{"compound": "NaCl-type gallium monotelluride", "system": "-3% [111] uniaxial strain", "experiment": "unstrained GaTe (C2/m): band gap 1.8 eV (0 K)", "method": "revTPSS", "calculated energy band gap [eV]": 0.00}
{"compound": "trigonal cadmium(II) selenide", "space_group": "P3₁21, no. 152", "experiment": "CdSe (phase not stated): band gap 1.74 eV (bulk, direct)", "method": "HSEsol", "calculated energy band gap [eV]": 0.82}
{"compound": "tetragonal ordered ScMg₀.₅Zn₀.₅", "space_group": "P4/mmm, no. 123", "method": "HSE06 hybrid DFT", "calculated energy band gap [eV]": 0.00}
{"compound": "trigonal Ga₅InAs₆", "space_group": "P31m, no. 157", "system": "-3% [112̄0] uniaxial strain", "method": "EV93", "calculated energy band gap [eV]": 0.63}
{"compound": "rhombohedral Mo₃NbTa", "space_group": "R3m, no. 160", "method": "vdW-DF-cx", "calculated energy band gap [eV]": 0.00}
{"compound": "tetragonal lithium rhenate(VII)", "space_group": "I4̄, no. 82", "method": "AM05", "calculated energy band gap [eV]": 4.35}
{"compound": "orthorhombic Cu₂WV", "space_group": "Cmmm, no. 65", "system": "using the VWIr₂ cell parameters", "method": "HISS+SOC", "calculated energy band gap [eV]": 0.00}
{"compound": "C6Br4O6Ru2", "space_group": "C2/m", "system": "at 1 GPa", "method": "r2SCAN+D3(BJ)", "calculated energy band gap [eV]": 2.56}
{"compound": "trigonal CuAuLa₂Ge₂", "space_group": "P3m1, no. 156", "method": "AM05", "calculated energy band gap [eV]": 0.00}
{"compound": "Ga3AlBAs5", "space_group": "Imm2", "method": "HSE06 hybrid DFT", "calculated energy band gap [eV]": 1.30}
{"compound": "W2V2CN3", "space_group": "Cmmm", "system": "on the lattice of Ti2V2CN3", "method": "HSE06 hybrid DFT", "calculated energy band gap [eV]": 0.00}
{"compound": "LiSrAs", "space_group": "P63/mmc", "method": "EV93", "calculated energy band gap [eV]": 1.44}
{"compound": "SnZnTe2", "space_group": "R3m", "system": "at 1 GPa", "method": "HSE06 hybrid DFT", "calculated energy band gap [eV]": 0.44}
{"compound": "orthorhombic AgYSrTe₃", "space_group": "Cmcm, no. 63", "system": "using the BaYAgTe₃ cell parameters", "method": "GGA-PBEsol", "calculated energy band gap [eV]": 0.76}
{"compound": "monoclinic ordered WS₁.₂₅Se₀.₇₅", "space_group": "Pm, no. 6", "method": "HSE06 hybrid DFT", "calculated energy band gap [eV]": 0.00}
{"compound": "tetragonal PdAu₆", "space_group": "P4/mmm, no. 123", "method": "SOGGA", "calculated energy band gap [eV]": 0.00}
{"compound": "monoclinic Lu₄N₂S₂Se", "space_group": "C2/m, no. 12", "method": "r2SCAN+D3(BJ)", "calculated energy band gap [eV]": 1.67}
{"compound": "rhombohedral BeK₄As₂", "space_group": "R3̄m, no. 166", "method": "r2SCAN+D3(BJ)", "calculated energy band gap [eV]": 1.32}
{"compound": "monoclinic GeIBr₂", "space_group": "C2/m, no. 12", "system": "at 2 GPa", "method": "RS-DDH", "calculated energy band gap [eV]": 3.70}
{"compound": "fluorite-type Sn₂Pt", "method": "HSE06 hybrid DFT", "calculated energy band gap [eV]": 0.00}
{"compound": "tetragonal SnTi₄GeAs₂Te₄", "space_group": "I4̄2m, no. 121", "system": "at 3 GPa", "method": "HSE06+D3(BJ)", "calculated energy band gap [eV]": 0.00}
{"compound": "half-Heusler BiRhZr", "system": "biaxial ε∥ = -1%, (001) plane", "method": "GGA-PBEsol", "calculated energy band gap [eV]": 1.04}
{"compound": "orthorhombic InAl₄P₃Se₃", "space_group": "Pmm2, no. 25", "method": "RS-DDH", "calculated energy band gap [eV]": 2.06}
{"compound": "LiZrPdGa", "space_group": "F-43m", "method": "HSE06 hybrid DFT", "calculated energy band gap [eV]": 1.12}